DFT results

crystal & symmetry & functional & result \\
\hline
Zr2Ni2Pd & P4/mbm & DFT-r2SCAN & ε_2^inter(3 eV) 18; ε_2^inter(5 eV) 9.2 \\
PaEuP2 & R-3m & DFT-r2SCAN & ε_2^inter(0.5 eV) 38; ε_2^inter(0.75 eV) 20; ε_2^inter(1 eV) 13; ε_2^inter(1.25 eV) 8.6; ε_2^inter(1.5 eV) 6.2; ε_2^inter(2 eV) 9.2 \\
BiPd5Te & P4/mmm & DFT-r2SCAN & ε_2^inter(3 eV) 11; ε_2^inter(5 eV) 5.8 \\
Ru2TaP & Pnma & DFT-r2SCAN & ε_2^inter(3 eV) 31; ε_2^inter(5 eV) 12 \\
Cu3PtCa2Ge4 & P-4m2 & DFT-r2SCAN & ε_2^inter(0.5 eV) 52; ε_2^inter(0.75 eV) 46; ε_2^inter(1 eV) 29; ε_2^inter(1.25 eV) 29; ε_2^inter(1.5 eV) 19; ε_2^inter(2 eV) 9.1 \\
InAu5Pd2 & Pbam & DFT-r2SCAN & ε_2^inter(3 eV) 9.3; ε_2^inter(5 eV) 5.3 \\
ScTi2ZnN & P4/mmm & DFT-r2SCAN & ε_2^inter(0.5 eV) 17; ε_2^inter(0.75 eV) 11; ε_2^inter(1 eV) 19; ε_2^inter(1.25 eV) 27; ε_2^inter(1.5 eV) 25; ε_2^inter(2 eV) 19 \\
Y6NiS5 & C2/m & DFT-r2SCAN & ε_2^inter(3 eV) 5.0; ε_2^inter(5 eV) 5.5 \\
Zn3Ru2Y2 & C2/m & DFT-r2SCAN & ε_2^inter(0.5 eV) 65; ε_2^inter(0.75 eV) 43; ε_2^inter(1 eV) 33; ε_2^inter(1.25 eV) 25; ε_2^inter(1.5 eV) 27; ε_2^inter(2 eV) 19 \\
Pd7ZnSb2As2 & I4/mmm & DFT-r2SCAN & ε_2^inter(0.5 eV) 69; ε_2^inter(0.75 eV) 60; ε_2^inter(1 eV) 51; ε_2^inter(1.25 eV) 40; ε_2^inter(1.5 eV) 29; ε_2^inter(2 eV) 20 \\
L10 PdMn & - & DFT-r2SCAN & ε_2^inter(3 eV) 14; ε_2^inter(5 eV) 6.0 \\
Pt5IrMg6 & P2/m & DFT-r2SCAN & ε_2^inter(3 eV) 9.0; ε_2^inter(5 eV) 5.2 \\
Ta4InS8 & P6_3/mmc & DFT-r2SCAN & ε_2^inter(3 eV) 6.3; ε_2^inter(5 eV) 10 \\
TaNb4Ga3 & I4/mcm & DFT-r2SCAN & ε_2^inter(3 eV) 19; ε_2^inter(5 eV) 9.5 \\
Sc4C2BiS & P-6m2 & DFT-r2SCAN & ε_2^inter(3 eV) 9.4; ε_2^inter(5 eV) 7.8 \\
Pt6VTa & P4/mmm & DFT-r2SCAN & ε_2^inter(3 eV) 32; ε_2^inter(5 eV) 8.4 \\
YAgZn17 & R3m & DFT-r2SCAN & ε_2^inter(3 eV) 15; ε_2^inter(5 eV) 4.0 \\
Sn2AgSe4 & I-4 & r2SCAN+rVV10 & ε_2^inter(0.5 eV) 0.00; ε_2^inter(0.75 eV) 0.00; ε_2^inter(1 eV) 0.88; ε_2^inter(1.25 eV) 3.1; ε_2^inter(1.5 eV) 2.7; ε_2^inter(2 eV) 3.6 \\
Ga2AuPd2 & P4/mbm & DFT-r2SCAN & ε_2^inter(0.5 eV) 33; ε_2^inter(0.75 eV) 26; ε_2^inter(1 eV) 26; ε_2^inter(1.25 eV) 27; ε_2^inter(1.5 eV) 14; ε_2^inter(2 eV) 17 \\
Ti2InN & R-3m & DFT-r2SCAN & ε_2^inter(3 eV) 14; ε_2^inter(5 eV) 9.8 \\
RhRuEuGe2 & I-4m2 & DFT-r2SCAN & ε_2^inter(0.5 eV) 47; ε_2^inter(0.75 eV) 28; ε_2^inter(1 eV) 18; ε_2^inter(1.25 eV) 19; ε_2^inter(1.5 eV) 19; ε_2^inter(2 eV) 16 \\
InAg2Ba2 & P4/mbm & DFT-r2SCAN & ε_2^inter(3 eV) 7.4; ε_2^inter(5 eV) 3.1 \\
GaIrCoTi & F-43m & DFT-r2SCAN & ε_2^inter(0.5 eV) 33; ε_2^inter(0.75 eV) 25; ε_2^inter(1 eV) 12; ε_2^inter(1.25 eV) 11; ε_2^inter(1.5 eV) 15; ε_2^inter(2 eV) 14 \\
Nb3Ti3Sb2 & R32 & DFT-r2SCAN & ε_2^inter(0.5 eV) 76; ε_2^inter(0.75 eV) 39; ε_2^inter(1 eV) 32; ε_2^inter(1.25 eV) 34; ε_2^inter(1.5 eV) 31; ε_2^inter(2 eV) 26 \\